Calculated properties

r2SCAN ΔSCF on r2SCAN+rVV10 geometries run on bare Ta(110) surface, surface Ta atom (bonded to 10 Ta, and to 2 Cl and Al of the adsorbate; 0.2 Å above the adsorbate-free surface's top heavy atom) beside reacted AlCl3 (split into Al (on Ta) and 3 × Cl (on Ta)), surface concentration Γ = 0.81 nm⁻² (remark: its lab check passed, but had no case like this; other products may be lower) finished: Ta 4f7/2 core-electron binding energy (CEBE) from EF on a scale anchored to one measured line = 22.42 eV, Ta 4f7/2 BE shift from the substrate signal = 0.85 eV, Ta 4f7/2 CLS in the initial-state approximation, relative to the substrate peak = 0.97 eV, final-state (screening) contribution to the Ta 4f7/2 binding energy shift from the substrate line = -0.12 eV
RPBE ΔSCF on r2SCAN+rVV10 geometries run on distorted cubic TaN(100) without adsorbates, surface Ta atom (bonded to 5 N, and to Si of the adsorbate; 0.6 Å below the adsorbate-free surface's top heavy atom) beside reacted SiMe3(NHSiMe3) (split into C3H10NSi (on Ta) and C3H9Si (on Ta)), surface concentration Γ = 0.65 nm⁻² (remark: its lab check passed, but had no case like this; the thin slab distorts; the surface is metastable, as it has a lower form; the slab is probably too thin, so it may be 0.4 eV off; its calibration, in a metal, may not carry over; other products may be lower) finished: Ta 4f7/2 core-electron binding energy (CEBE) from EF on a scale anchored to one measured line = 23.52 eV
PBEsol ΔSCF on r2SCAN+rVV10 geometries run on OH- and H-passivated Si(100)-2×1 (one of each per dimer, OH lining one side of the row and H the other), Ta atom (bonded to 5 N, and to O of the surface) of intact adsorbed Ta(NMe2)5, surface concentration Γ = 0.85 nm⁻² (remark: its lab check passed, but had no case like this; its calibration, in a metal, may not carry over; less sure for a transition metal in a compound) finished: Ta 4f7/2 XPS peak position on a binding-energy scale zeroed at the adsorbate-free surface's vacuum level and calibrated with one measured line = 28.44 eV
RPBE ΔSCF on r2SCAN+rVV10 geometries run on bare Ru(0001) surface, Ta atom (in Cl4Ta; bonded to 4 Cl, and to 2 Ru of the surface) of the adsorbed product of the step TaCl5 → TaCl4* + Cl*, surface concentration Γ = 0.99 nm⁻² (remark: its lab check passed, but had no case like this; its calibration, in a metal, may not carry over; the product may have lower forms; less sure for a transition metal in a compound) finished: Ta 4f7/2 core-electron binding energy (CEBE) from EF on a scale anchored to one measured line = 23.93 eV
HSE06 ΔSCF on r2SCAN+rVV10 geometries run on amorphous Al2O3 with 7.2 OH groups/nm², Ta atom (bonded to 5 Cl, and to O of the surface) of intact adsorbed TaCl5, surface concentration Γ = 0.90 nm⁻² (remark: its lab check passed, but had no case like this; one small patch, and a learned potential made the glass; the surface is metastable, as it has a lower form; its calibration, in a metal, may not carry over; a bond of the surface opens; less sure for a transition metal in a compound) finished: Ta 4f7/2 XPS peak position on a binding-energy scale zeroed at the adsorbate-free surface's vacuum level and calibrated with one measured line = 31.26 eV
PBEsol ΔSCF on r2SCAN+rVV10 geometries run on amorphous SiO2 with 4.1 OH groups/nm², Ta atom (in Cl3Ta; bonded to 3 Cl, and to 2 O of the surface) of the adsorbed product of the step O-H* + O-TaCl4* → (O)2TaCl3* + HCl (earlier: TaCl5 binds at O-H and loses Cl as HCl), surface concentration Γ = 0.69 nm⁻² (remark: its lab check passed, but had no case like this; one small patch, and a learned potential made the glass; the surface is metastable, as it has a lower form; its calibration, in a metal, may not carry over; the product may have lower forms; less sure for a transition metal in a compound) finished: Ta 4f7/2 XPS peak position on a binding-energy scale zeroed at the adsorbate-free surface's vacuum level and calibrated with one measured line = 32.60 eV
PBEsol ΔSCF on r2SCAN+rVV10 geometries run on (001)-oriented monoclinic HfO2 after surface hydroxylation (7.6 × 10¹⁴ OH/cm² in bridging sites), Ta atom (in Cl4Ta; bonded to 4 Cl, and to 2 O of the surface) of the adsorbed product of the step O-H* + TaCl5 → O-TaCl4* + HCl, surface concentration Γ = 0.95 nm⁻² (remark: its lab check passed, but had no case like this; its calibration, in a metal, may not carry over; the product may have lower forms; less sure for a transition metal in a compound) finished: Ta 4f7/2 XPS peak position on a binding-energy scale zeroed at the adsorbate-free surface's vacuum level and calibrated with one measured line = 31.01 eV